Computed values

LiLuTe2 (P3m1); r²SCAN; density: 5.97 g/cm3; formation energy ΔEcp relative to the most competing phases: 23 meV atom⁻¹; cohesive energy (E_coh): 4.05 eV per atom
BaGeTeO6 (#149); r²SCAN; density: 5.45 g/cm3; formation energy ΔEcp relative to the most competing phases: -58 meV atom⁻¹; cohesive energy (E_coh): 4.75 eV per atom
Ta3Co5B2 (P4/mbm); r²SCAN; density: 12.40 g/cm3; formation energy ΔEcp relative to the most competing phases: 39 meV atom⁻¹; cohesive energy (E_coh): 6.36 eV per atom; N(EF): 0.26 per eV per atom
Na3CuO2 (P42/mnm); r²SCAN; density: 2.73 g/cm3; formation energy ΔEcp relative to the most competing phases: -4 meV atom⁻¹; cohesive energy (E_coh): 3.38 eV per atom
monoclinic Gd2Mo3O12; r2SCAN+U; density: 5.63 g/cm3; formation energy ΔEcp relative to the most competing phases: -20 meV atom⁻¹ [experiment: Gd2Mo3O12 (phase not stated): density 4.6 g/cm³]
CsHg2I5 (P21/m); r2SCAN+rVV10; density: 5.76 g/cm3; formation energy ΔEcp relative to the most competing phases: 4 meV atom⁻¹; cohesive energy (E_coh): 1.90 eV per atom
FeSi (#221); r²SCAN; density: 6.88 g/cm3; formation energy ΔEcp relative to the most competing phases: 10 meV atom⁻¹; cohesive energy (E_coh): 4.93 eV per atom; N(EF): 0.12 per eV per atom [experiment: FeSi (P213): density 6.1 g/cm³ (300 K)]
Sc3TiN4 (#65); r²SCAN; density: 4.59 g/cm3; formation energy ΔEcp relative to the most competing phases: 3 meV atom⁻¹; cohesive energy (E_coh): 6.61 eV per atom; N(EF): 0.18 per eV per atom
Cu2MgO3 (Pmmn); r2SCAN+U; density: 5.57 g/cm3; formation energy ΔEcp relative to the most competing phases: 19 meV atom⁻¹
CaLa2Se4 (Fd-3m); r2SCAN+rVV10; density: 4.42 g/cm3; formation energy ΔEcp relative to the most competing phases: 149 meV atom⁻¹; cohesive energy (E_coh): 5.27 eV per atom
YMg3Rh (#11); r²SCAN; density: 4.03 g/cm3; formation energy ΔEcp relative to the most competing phases: 20 meV atom⁻¹; cohesive energy (E_coh): 3.32 eV per atom; N(EF): 0.43 per eV per atom
SmSF (P4/nmm); r2SCAN+rVV10; density: 6.52 g/cm3; formation energy ΔEcp relative to the most competing phases: -58 meV atom⁻¹ [experiment: density 6.49 g/cm³ (tetragonal PbFCl type, X-ray density)]